Computed values

When a (1 0 0)-oriented surface of Mn<sub>2</sub>CaNP [#63] (3.6 Å film) is calculated with PET-OMat-S (machine-learned potential), the specific surface energy is 1.5 J m-2.
When the (110) surface of LiScPdGe [F-43m] (4.4 Å film) is calculated with DFT-r2SCAN (remark: doubtful), the work function is 3.1 eV.